First-principles data

| formula | space group | system | method | remark | result |
|---|---|---|---|---|---|
| TiO2 (rutile phase, 8-f.u. supercell, 1 Ti replaced with Zr) | - | C2/m phase, (001) film, biaxial strain of 0% | r2SCAN+rVV10 | not checked against measurements | average Ti bond length 1.953 Å; length of the shortest bond to any titanium atom 1.873 Å; effective CN of Ti atoms 5.8; greatest distance of any Ti atom from its ideal site 0.15 Å; average Zr bond length 2.072 Å; length of the shortest bond to any zirconium atom 2.060 Å |
| α-cristobalite SiO2(101) surface with a single-silanol density of 4.9 nm⁻² | - | reaction O-BCl2* + H2O → O-BCl(OH)* + HCl (co-reactant's ligand exchange; following O-H* + BCl3 → O-BCl2* + HCl; the grafted B is bonded to one O of the surface), slab model with a 1.63 nm² lateral cell | transition-state theory on RPBE//r2SCAN+rVV10 | r2SCAN+rVV10 missed its lab check on barriers | log10 of the rate constant in s⁻¹ from the adsorbed state at 300 °C 9.3; log10 of the rate constant in s⁻¹ from the adsorbed state at 400 °C 9.7 |
| Al monovacancy on the La termination of C15-type Al2La(331) | - | ideal surface with the energetically preferred termination | r²SCAN | this method missed its lab check on pure metals' adatoms; uses lower magnetic states in which it wasn't relaxed; this ideal face wouldn't be stable in equilibrium | E_m (∥ [-110]) 1.09 eV; diffusion activation energy Q = E_f + E_m along [-110], stoichiometric crystal at 300 °C 1.65 eV; migration energy in the [-110] direction referenced to the lowest metastable state on the path 0.80 eV |
| Ru | Fm-3m | Mo_Ru at the (111) intrinsic stacking fault, with respect to the same site in the bulk | PBEsol on rescaled r2SCAN geometries (VASP) | not checked against measurements | site energy at 1.1 Å from the fault center (hexagonal stacking) -0.010 eV; site energy ΔE in a cubic (ABC) stacking environment, 3.2 Å from the central plane of the planar defect -0.001 eV; site energy ΔE in a cubic (ABC) stacking environment, 5.4 Å from the central plane of the planar defect -0.013 eV |
| CH2C(O)CHC(CH2)O/Mo(321) | - | - | rev-vdW-DF2 | this method missed its lab check | formation energy taking CH4(g), H2O(g) and H2(g) as reference states 2.42 eV |
| bare C54-TiSi2(001) | - | surface Ti atom (bonded to 8 Si, and to Br of the adsorbate; 0.1 Å above the adsorbate-free surface's top heavy atom) beside reacted HBr (split into Br (on Ti) and H (on Si and Ti)), coverage 0.64 per nm² | RPBE ΔSCF on r2SCAN+rVV10 geometries | its lab check passed, but had no case like this; the thin slab distorts; the surface is metastable, as it has a lower form; other products may be lower | Ti 2p3/2 BE shift from the substrate signal 0.80 eV |
| gas-phase EI fragmentation MoFCl + e⁻ → [MoF]⁺ + Cl + 2e⁻ | - | - | B2GP-PLYP-D3(BJ)//ωB97X-D3(BJ) | not checked against measurements | thermochemical threshold E_th(0 K) 12.01 eV |
| β-Si3N4(0001) with 6.0 F and 6.0 NH per nm², after adsorbing 4.0 HF per nm² | - | removal of one surface atom as SiF4(g), 1.50 nm² cell | rev-vdW-DF2//r2SCAN+rVV10 | not checked against measurements; a rebuilt layer, which a real surface needn't reach; an upper bound | ΔE_removal at the most favorable site found, with any ligands drawn from the surface 2.04 eV |
| amorphous HfO2 with 6.7 OH/nm² | - | reaction MoCl5 → MoCl4* + Cl*, A = 1.19 nm², P = 10 Pa | transition-state theory on rev-vdW-DF2//r2SCAN+rVV10 | this method missed its lab check on sticking probabilities; includes a rearrangement of the surface; one patch of a glass that a learned potential made; other bonds change too | Arrhenius E_a of the reaction from the adsorbed state at 250 °C 0.29 eV; log10 of the rate constant from the adsorbed state in s⁻¹ at 250 °C 9.2 |
| ZnTe | F-43m | carbon in an interstitial position | DD-RSH-CAM | a lower state may be missing; this method missed its lab check on levels | zero-phonon transition energy for hole capture by the q = -1 defect 1.51 eV; E_rel (h⁺ capture at q = -1) 0.44 eV; average vibrational quantum for hole capture by a center of charge -1 35 meV; classical nonradiative hole-trapping barrier (defect charge -1 before capture) 0.64 eV; luminescence peak if a centre of charge -1 captures a hole radiatively 1.06 eV; free-to-bound emission linewidth at room temperature (hole capture in charge state -1) 0.38 eV |
| dissociative electron attachment to gas-phase TaF4(OH) yielding TaF3(OH)⁻ + F | - | - | B2GP-PLYP-D3(BJ)//ωB97X-D3(BJ) | not checked against measurements | thermochemical threshold E_th(0 K) 4.52 eV |
| cation-anion co-doped bulk AlN in the graphite-like hexagonal phase (sheets held planar, Zn replacing 2.08% of cations and O replacing 2.08% of anions) | - | 0 GPa, Al47ZnN47O quasirandom supercell, single configuration | r2SCAN+rVV10 | - | average effective coordination number of O 4.0; average bond length of O 1.960 Å |